DFT results

PBEsol run on Ba4PI5 (space group C2/m) finished: wavenumber of the lowest-lying optical phonon at the Brillouin zone centre (negative if imaginary) = 16.35 cm⁻¹
r²SCAN run on tetragonal SrCa₂Pd₂ (space group P4/mbm, tetragonal), Pt substituting for Pd (Pt_Pd), substitution level 1/12 finished: a-axis length = 7.956 angstrom, length of lattice vector c = 4.215 angstrom, mean dopant-site bond length (CN = 9) = 3.074 angstrom, change in average atomic volume = -0.374 %
r²SCAN run on cubic Nb₆RhNi (space group Pm3̄, cubic), neutral Nb antisite on the Ni site (Nb_Ni), 32-atom supercell, referenced to the pure elements finished: formation energy = 0.37 eV
HISS run on tetragonal ordered Zr₀.₂₅Ti₀.₇₅PtPd₂ (space group I4/mmm, tetragonal) (remark: doubtful: the average over energy may be far from the value at the Fermi level itself, and can even change the other way) finished: DOS near EF (about ±0.4 eV) = 0.275 states/eV per atom
r2SCAN+D3(BJ) run on monoclinic HfTiSnS₆ (space group Cm, monoclinic), sheet, 1-layer slab finished: IP = 6.75 eV
HISS run on monoclinic AgZnGaS₃ (space group Cm, monoclinic), (010) slab, t_film = 9.5 Å finished: electron affinity = 3.54 eV
PBEsol run on monoclinic NbMo₅ (space group C2/m, monoclinic), neutral vacancy on the Mo sublattice (V_Mo) (site 3 of 3), 36-atom supercell finished: DOS near EF (about ±0.4 eV) = 0.676 states/eV per atom
optPBE-vdW run on Y2Ni2O7 (space group Fd-3m), neutral O vacancy (next to 4 Y), 44-atom cell (remark: doubtful: the moment doesn't fit the electron count, so bands are partly filled on this k-mesh) finished: net spin magnetic moment per cell = 1.391 Bohr magnetons, maximum local spin moment = 0.101 Bohr magnetons